clean monoclinic HfO2(-111), reaction AlCl3 → AlCl2* + Cl* (dissociative adsorption), 1.31 nm² supercell / r2SCAN+rVV10 (remark: this method missed its lab check on barriers; a higher saddle may lie on the way; the saddle covers only a later part of the step; the saddle covers only part of the step) / reverse barrier: 0.45 eV
Ga dangling bond back-bonded to three As atoms near the Al2O3/In0.5Ga0.5As(110) interface, 0.8 Å into the In0.5Ga0.5As from interface 2, the lower (110) face of In0.5Ga0.5As against Al2O3, total charge 0, reaction: Ga-H → bare Ga + H in a nearby bond / r2SCAN meta-GGA (remark: one path at one site in one model; the bonds that change differ from those named; the products have a lower arrangement; not checked against measurements) / reverse barrier: 0.37 eV / ΔE = E_final − E_initial: 1.06 eV
Ge(100)-(2×1), with one Cl on each dimer atom, etch step Br(g) → Br (on the site's own Ge), with none of the surface's bonds parted (the first reaction of Br• near the Ge-Ge dimer bond of (*Ge)2(*GeCl)GeCl), 1.28 nm² cell / rev-vdW-DF2//r2SCAN+rVV10 (remark: r2SCAN+rVV10 missed its lab check on barriers; a barrierless path may exist; another bond may react more easily; its electronic state is in doubt; semilocal DFT tends to lower or remove radicals' barriers; the etchant has already bound at the start; the saddle covers only part of the step; the saddle may be that of another motion) / reverse barrier: 0.06 eV
(0001) surface of β-Si3N4 covered with 6.0 F/nm² and 6.0 NH/nm², etch step (*N)SiF3 + Cl(g) → *N• + SiClF3(g) (Cl• breaking the last Si-N back bond, from the Si side; once the site has reacted with 2 HF), 1.50 nm² surface cell / HSE06-D3(BJ)//r2SCAN+rVV10 with a CCSD(T) cluster correction (remark: this method missed its lab check on barriers; semilocal DFT tends to lower or remove radicals' barriers) / ETS − E_products(ads): 0.58 eV
threefold-coordinated Si with a dangling bond and three Si neighbours near the interface of SiO2 with Si0.75Ge0.25(001) pseudomorphically strained to Si, 0.8 Å into the Si0.75Ge0.25 from interface 2, total charge 0, reaction: Si-F → bare Si + F in a nearby bond / r2SCAN meta-GGA (remark: one path at one site in one model; the bonds that change differ from those named; the products have a lower arrangement; a lower spin state wasn't relaxed; not checked against measurements) / reverse barrier: 0.24 eV / ΔE = E_final − E_initial: 2.22 eV
threefold-coordinated Ge with two O and one Ge neighbours and an unpaired dangling bond, near the GeO2/Ge(001) interface (model 2), 1.1 Å into the amorphous GeO2 from interface 1, total charge 0, reaction: Ge-H + H2O → Ge-OH + H2 / HISS (remark: one path at one site in one model; an end point may not be fully relaxed; more than one step, with one saddle converged; the path dips below its end; not checked against measurements) / reverse barrier: 1.12 eV
SiO2(101) surface in the α-cristobalite phase with a silanol number of 4.9 OH/nm² (single silanols), etch step (*CH2)2(*O)SiF + HF(g) + H2O(g) → (*CH2)2SiF2 + *OH + H2O(g) (HF breaking the Si-O back bond, with H2O as the proton's relay; CH2 in place of two of the site's O neighbours), 1.63 nm² surface cell / rev-vdW-DF2//r2SCAN+rVV10 (remark: r2SCAN+rVV10 missed its lab check on barriers; a higher saddle may lie on the way; a lower path may exist; the saddle covers only a later part of the step; the saddle covers only part of the step) / transition-state energy relative to the adsorbed products: 1.60 eV
Si(111), with one H on each top Si atom, etch step (*Si)SiI3 + HI(g) → *SiH + SiI4(g) (HI breaking the last Si-Si back bond; once the site has reacted with 2 HI), 1.15 nm² cell / RPBE//r2SCAN+rVV10 (remark: r2SCAN+rVV10 missed its lab check on barriers; a lower path may exist; may include the relief of strain in an etched pit; other bonds change too) / transition-state energy relative to the adsorbed products: 3.06 eV